Calculated properties

We ran DFT-PBEsol on MgZnPI (P3m1) (at 2 GPa) and found that its hole effective mass (harmonic mean over directions) is 0.526 m₀. When trigonal CdZnSSe (No. 156) (+1.5% (0001) biaxial strain) is calculated with PBEsol+D3(BJ), the hole effective mass (harmonic mean over directions) is 0.288 m₀. When monoclinic LuScTa2O8 (No. 3) (-0.75% (001) biaxial strain) is calculated with DFT-PBE (remark: doubtful), the hole effective mass (harmonic mean over directions) is 2.418 m₀. We ran DFT-PBEsol on Ba3Zr2O7 (I4/mmm) (remark: doubtful) and found that its hole effective mass (harmonic mean over directions) is 1.441 m₀.